compound	system	functional	remark	¹⁷O quadrupolar coupling constant C_Q [MHz]
non-crystalline InGaZnO<sub>4</sub> formed by cooling at 3 kelvin per picosecond	O atom (bonded to 3 Ga and 1 Zn; 3.45 Å from the defect) at an O vacancy holding one H (charge -1; as H on metal; the missing O was bonded to 2 In and 1 Ga; nearest metals Ga at 1.7 Å, In at 1.8 Å, In at 2.2 Å, Ga at 3.3 Å and Zn at 3.5 Å)	HSE06 on r2SCAN geometries	such values missed their lab check; a learned potential made the glass; it may ionize in a larger cell; metals trap two of the electrons, and in HSE06 such forms are almost never as stable as charge +1	2.24
glassy Ga<sub>2</sub>O<sub>3</sub>	O atom (bonded to 2 Ga; 3.15 Å from the defect) at an O vacancy (charge 0; the missing O was bonded to 4 Ga; nearest metals Ga at 1.5 Å, Ga at 1.8 Å, Ga at 2.3 Å, Ga at 2.3 Å and Ga at 3.4 Å)	HSE06 on r2SCAN geometries	such values missed their lab check; a learned potential made the glass	-6.34